First-principles data

We ran DFT-r2SCAN on a (11-20) slab of hexagonal B2Ta (film thickness 4.6 Å) and found that its surface energy is 2.60 J/m². We ran vdW-DF-C09 on the (101) surface of Y2CoAl4Ge2 in I4/mmm (8.0 Å film) (remark: doubtful: it includes the strain energy of another functional's geometry) and found that its surface energy is 1.79 J/m². When a (11-20) slab of Br6CsGeSc in P312, No. 149 (film thickness 10.5 Å) is calculated with SG4 (remark: doubtful: it includes the strain energy of another functional's geometry), the surface energy is 0.12 J/m². When a (100) slab of CoRhTaZn in I-4m2, No. 119 (film thickness 4.0 Å) is calculated with DFT-PBEsol, the surface energy is 2.43 J/m². When a (001) slab of C2Mo2NbW in P2_1, No. 4 (film thickness 6.1 Å) is calculated with DFT-HSE06 (remark: doubtful: it includes the strain energy of another functional's geometry), the surface energy is 3.45 J/m². We ran PET-MAD-S 1.6 (machine-learned potential) on a (10-11) slab of Au2Mg4Sn in R-3m, No. 166 (film thickness 11.9 Å) and found that its surface energy is 0.89 J/m². We ran SevenNet-l3i5+D3(BJ) (machine-learned potential) on a (110) slab of ordered Cs0.5Rb0.5BrF in I4mm, No. 107 (film thickness 11.8 Å) and found that its surface energy is 0.17 J/m². When the (010) surface of PtAg3 in C2/m (4.2 Å film) is calculated with DFT (LDA) (remark: doubtful: it includes the strain energy of another functional's geometry), the surface energy is 1.81 J/m². When a (100) slab of Sb2Ti5Zn in I4/mcm, No. 140 (film thickness 10.4 Å) is calculated with DFT-r2SCAN, the surface energy is 1.56 J/m². We ran DFT-PBEsol on a (110) slab of ordered LaIn0.5Ga0.5 in Fm-3m, No. 225 (film thickness 16.2 Å) and found that its surface energy is 0.88 J/m². When a (010) slab of CoHfSi in Pnma, No. 62 (film thickness 3.8 Å) is calculated with DFT-r2SCAN, the surface energy is 2.60 J/m². When a (101) slab of La2Sb in P4/nmm, No. 129 (film thickness 16.4 Å) is calculated with DFT-HSE06 (remark: doubtful: it includes the strain energy of another functional's geometry), the surface energy is 0.97 J/m². When a (110) slab of Ru2V3 in P4/mmm, No. 123 (film thickness 4.2 Å) is calculated with vdW-DF3-opt1 (remark: doubtful: it includes the strain energy of another functional's geometry), the surface energy is 2.82 J/m². When a (100) slab of IrRh3 in I4/mmm, No. 139 (film thickness 7.6 Å) is calculated with DFT (LDA) (remark: doubtful: it includes the strain energy of another functional's geometry), the surface energy is 3.21 J/m². When the (100) surface of D023 ZrAl3 in I4/mmm (10.0 Å film) is calculated with DFT-r2SCAN, the surface energy is 1.81 J/m². We ran DFT-PBEsol on the (010) surface of MgBeCd2Te4 in Cm (4.4 Å film) and found that its surface energy is 0.25 J/m². We ran DFT-HSE06 on a (11-20) slab of LiPSr in P6_3/mmc, No. 194 (film thickness 4.3 Å) and found that its surface energy is 0.73 J/m². When a (110) slab of C3Si2Ta in Cmc2_1, No. 36 (film thickness 4.9 Å) is calculated with DFT-HSE06 (remark: doubtful: it includes the strain energy of another functional's geometry), the surface energy is 2.38 J/m². When the (110) surface of TiNb in Pm-3m (18.2 Å film) is calculated with MACE-MPA-0 (machine-learned potential), the surface energy is 1.63 J/m². We ran DFT-HSE06 on a (100) slab of MoRhZr6 in I4/mmm, No. 139 (film thickness 7.0 Å) (remark: doubtful: it includes the strain energy of another functional's geometry) and found that its surface energy is 1.66 J/m². We ran DFT-PBEsol on a (010) slab of Bi3Se3Te in P2_1/m, No. 11 (film thickness 4.0 Å) and found that its surface energy is 0.24 J/m². When a (100) slab of BaO6Ru2 in Pbam, No. 55 (film thickness 9.0 Å) is calculated with r2SCAN+D3(BJ)-ATM, the surface energy is 1.00 J/m². When a (100) slab of Cu3Pt4 in I4/mmm, No. 139 (film thickness 6.8 Å) is calculated with SevenNet-l3i5 (machine-learned potential), the surface energy is 1.81 J/m². We ran DFT-r2SCAN on a (010) slab of Sn2Sr3Zn2 in Immm, No. 71 (film thickness 12.0 Å) and found that its surface energy is 0.86 J/m². We ran DFT-HSE06 on a (010) slab of ordered In0.5Al0.5P0.5As0.5 in Pmm2, No. 25 (film thickness 10.2 Å) and found that its surface energy is 0.74 J/m². When a (10-10) slab of C2MoV in P-3m1, No. 164 (film thickness 9.9 Å) is calculated with r2SCAN+D3(BJ)-ATM, the surface energy is 2.38 J/m². When a (110) slab of AuInSn in F-43m, No. 216 (film thickness 9.3 Å) is calculated with DFT-PBEsol, the surface energy is 0.60 J/m². When the (001) surface of ScTiNi in Pnma (3.7 Å film) is calculated with HISS (remark: doubtful: it includes the strain energy of another functional's geometry), the surface energy is 1.79 J/m². When the (100) surface of Cd2SnSiAs4 in I-4 (12.0 Å film) is calculated with DFT-r2SCAN, the surface energy is 0.73 J/m². We ran DFT-PBEsol on a (11-20) slab of NiRuSi3W in R3m, No. 160 (film thickness 7.8 Å) and found that its surface energy is 1.94 J/m². When a (110) slab of ordered Cd0.5Hg0.5Te in I-42d, No. 122 (film thickness 6.9 Å) is calculated with Stillinger-Weber (force field), the surface energy is 0.51 J/m². We ran DFT-PBEsol on a (100) slab of P4Pd2Sr in I4/mmm, No. 139 (film thickness 10.3 Å) and found that its surface energy is 0.68 J/m².